DFT results

Crystal  Space group  Theory  Mixing energy relative to CdTe and CdSe in the F-43m structure [meV per atom]
Cd4TeSe3  P-43m  OFR2  11.07